{"compound": "a free-standing (001) film of 6 cation layers cut from tetragonal (P42/nmc) ZrO2", "system": "indexed on a 3.6 × 3.6 × 5.2 Å cell, with 2 × (O replaced by 2 F) on each face per 26 Å² cell", "method": "r2SCAN+rVV10", "remark": "not checked against measurements; it may have no barrier to the lower form; only metastable", "average bond length d_avg of F coordinated to 2 metal atoms at the surface with higher E_vac [Å]": 2.11, "average Bader charge of F bonded to 2 cations at the surface with the higher vacuum level [e]": -0.75, "average bond length d_avg of O coordinated to 2 metal atoms at the surface with higher E_vac [Å]": 1.94, "average Bader charge of O bonded to 2 cations at the surface with the higher vacuum level [e]": -1.15}